Ba2Pt3ZnSi4 (space group P-4m2, No. 115) by DFT (r2SCAN) -> cell length a 4.409 angstrom, lattice parameter c 10.16 angstrom
silicon monophosphide (space group P-3m1, No. 164), neutral phosphorus-site vacancy, 36-atom supercell, P-rich conditions by rVV10 (remark: doubtful) -> E_form 2.8 eV
WPt14Pd (space group P4/mmm), neutral Pd-on-Pt antisite (site 3 of 5), 32-atom cell by optB86b-vdW -> average DOS within approximately ±0.4 eV of the Fermi level 1.233 states/eV per atom
Ca6Au5Cu (space group Cmmm) by DFT (r2SCAN) -> average DOS within approximately ±0.4 eV of the Fermi level 0.621 states/eV per atom
Ba3Sr3Ir3Al2Ga (space group Cm, No. 8) by optB86b-vdW (remark: doubtful: it includes the strain energy of another functional's geometry) -> E_mix (ref. BaSrIrGa and BaSrIrAl, both R3m) -1.526 meV/atom
MgAg2GeTe4 (space group I-42m, No. 121), (100) slab, 15.8 Å slab by mBEEF -> ionization energy 6.0 eV
β-MnO2 (space group P42/mnm), neutral O vacancy, 24-atom cell, Mn-rich by DFT (PBEsol) -> E_form 0.4 eV
BaRh2In9 (space group P6/mmm, No. 191) by DFT (r2SCAN) -> cell length a 8.894 angstrom, lattice parameter c 4.314 angstrom